DFT results

Q: What does LAK on r²SCAN geometries give for an O atom (bonded to 4 Zn; 3.38 Å from the defect) at an O vacancy holding two H (charge +2; as one H on metal and a hydroxyl; the missing O was bonded to 2 In and 2 Zn; nearest metals Zn at 1.8 Å, In at 2.1 Å, In at 2.4 Å, Zn at 3.0 Å and Ga at 3.4 Å) in a-In–Ga–Zn–O with cation ratio In:Ga:Zn = 1:1:2 (remark: such values missed their lab check; a learned potential made the glass)?
A: The electric quadrupole coupling constant C_Q of the O-17 nucleus is 1.91 MHz.

Task: estimate the r2SCAN result for an O atom (bonded to 3 In and 1 Ga; 3.27 Å from the defect) at interstitial H (charge -1; as a hydroxyl; nearest metals Ga at 2.4 Å, Ga at 2.4 Å, In at 2.6 Å, In at 2.7 Å and In at 2.9 Å) in amorphous InGaZnO4 (cooled at 3 K/ps) (remark: such values missed their lab check; a learned potential made the glass; metals trap two of the electrons, and in HSE06 such forms are almost never as stable as charge +1).
Answer: electric quadrupole coupling constant C_Q of the O-17 nucleus 1.49 MHz and asymmetry η_Q of the quadrupole coupling tensor 0.34